Simulation summary

crystal	symmetry	system	functional	remark	result
monoclinic NaLiAu<sub>2</sub>Br<sub>4</sub>	P2/m	-	HSE06	-	hole eff. mass (directional harmonic avg.) 1.291 mₑ
monoclinic Hf<sub>2</sub>WTiO<sub>8</sub>	Pm	-	r2SCAN	doubtful	density of states N(E) averaged over approximately E<sub>F</sub> ± 0.4 eV 0.190 states/eV per atom; spin polarization near the Fermi level 95.37 %
PtB	P-3m1	(11-20) surface, 9.2 Å film	r2SCAN	-	average nearest-neighbor distance 1.998 Å; film thickness measured between the outermost atomic centers 7.598 Å; minimum distance between any two atoms 1.862 Å
monoclinic Pb<sub>3</sub>S<sub>2</sub>Se	Cm	Cl<sub>Se</sub> defect (site 2 of 2), 1 of 6 replaced	PBEsol	-	calculated occupied-unoccupied gap 0.000 eV
tetragonal KBe<sub>4</sub>As<sub>3</sub>	P4/mmm	neutral V<sub>Be</sub> defect, calculated in a cell of 32 atoms	HSE06	-	calculated occupied-unoccupied gap 0.000 eV
tetragonal Bi<sub>2</sub>O<sub>2</sub>Se	I4/mmm	Cr<sub>Bi</sub> defect, 1 of 10 replaced	r2SCAN+rVV10	doubtful: the result may have an error that comes from the set-up or the analysis	largest local magnetic moment (spin contribution) 2.706 μ_B
trigonal TiTaW	P3m1	Hf<sub>Ta</sub> defect, 1 of 9 replaced	r2SCAN	-	density of states N(E) averaged over approximately E<sub>F</sub> ± 0.4 eV 1.069 states/eV per atom
MgCdI4	P2/m	sheet, 2 layers	SevenNet-0+D3(BJ) (machine-learned potential)	-	cleaving energy 0.21 J/m^2